Calculated properties

1. adsorbed RuH2(PF3)4 on Ru(0001) with preadsorbed CO at 5.7 per nm², supercell area of 1.59 nm²: rev-vdW-DF2 (remark: it may split as it lands) shortest adsorbate-surface Ru-Ru bond length 2.83 Å, minimum bond length from adsorbed-species phosphorus to surface ruthenium 2.28 Å, minimum bond length from adsorbed-species fluorine to surface ruthenium 2.21 Å, minimum bond length from adsorbed-species hydrogen to surface ruthenium 1.80 Å, maximum Ru-P bond length within the adsorbate 2.54 Å, maximum F-P bond length within the adsorbate 1.74 Å